When AsIn<sub>2</sub>P (space group P-4m2) (-2% [001] uniaxial strain) is calculated with HSE, the theoretical E<sub>g</sub> (direct) is 0.664 eV.
When MgS<sub>2</sub> (space group R-3m) (initial space group R-3m) is calculated with GW (G₀W₀@PBE), the theoretical E<sub>g</sub> (direct) is 2.431 eV.